Within r²SCAN on r²SCAN+rVV10 geometries, reacted HNEt2 (turned into C4H12N (with H from the slab, with no bond to the surface)) on α-cristobalite SiO2(101) surface with 4.9 single silanol groups per nm² (adsorbed at an areal density of 0.61/nm²) (remark: other products may be lower) is found to have an adsorbate-induced VL shift vs. the surface before adsorption of -0.79 eV.